Computed values

1. sodium zinc antimonide (F-43m, #216): DFT (PBEsol) longitudinal speed of sound in a polycrystal 3.470 km/s, transverse speed of sound in a polycrystal 1.754 km/s, elastic Debye temperature 202.0 K
2. Na2HgTe (Fm-3m): PET-OMat-S (machine-learned potential) longitudinal speed of sound in a polycrystal 2.560 km/s, transverse speed of sound in a polycrystal 1.446 km/s, elastic Debye temperature 157.3 K
3. Pd2PtSn4 (C2/m, #12): DFT (PBEsol) longitudinal speed of sound in a polycrystal 4.017 km/s, transverse speed of sound in a polycrystal 1.928 km/s, elastic Debye temperature 236.7 K
4. La2CdSi (Fm-3m, #225): MACE-MPA-0 (machine-learned potential) longitudinal speed of sound in a polycrystal 3.156 km/s, transverse speed of sound in a polycrystal 1.347 km/s, elastic Debye temperature 150.1 K
5. Cr5Pb (Cmmm, #65): DFT (PBEsol) (remark: doubtful) longitudinal speed of sound in a polycrystal 5.071 km/s, transverse speed of sound in a polycrystal 2.717 km/s, elastic Debye temperature 379.9 K
6. ordered Mg0.5Cd0.25Zn0.25Se0.25S0.75 (Pm, #6): DFT (PBEsol) longitudinal speed of sound in a polycrystal 4.854 km/s, transverse speed of sound in a polycrystal 2.325 km/s, elastic Debye temperature 273.6 K
7. Ba2AlSbO6 (Fm-3m, #225): PET-OMAD-S (machine-learned potential) longitudinal speed of sound in a polycrystal 6.455 km/s, transverse speed of sound in a polycrystal 3.767 km/s, elastic Debye temperature 534.1 K
8. Sr2OsRuFe2Si4 (C222, #21): DFT (PBEsol) (remark: not the ground state) longitudinal speed of sound in a polycrystal 5.010 km/s, transverse speed of sound in a polycrystal 2.935 km/s, elastic Debye temperature 376.6 K